Simulation summary

At the HSE06 hybrid DFT level, the (11-20) surface of V4ZnC2S (P-6m2) (7.5 Å film) shows a work function of 3.98 eV.